Calculated properties

[G0W0@ωB97X-D3(BJ)//ωB97X-D3(BJ)] gaseous SiH(NsBu2), name: (di-sec-butylamido)hydridosilicon (remark: not checked against measurements): ionisation energy of occupied level 16, counted from the highest, degenerate levels grouped = 21.0 eV, ionisation energy of occupied level 17, counted from the highest, degenerate levels grouped = 23.3 eV, ionisation energy of occupied level 18, counted from the highest, degenerate levels grouped = 24.3 eV, ionisation energy of occupied level 19, counted from the highest, degenerate levels grouped = 25.4 eV, ionisation energy of occupied level 20, counted from the highest, degenerate levels grouped = 27.9 eV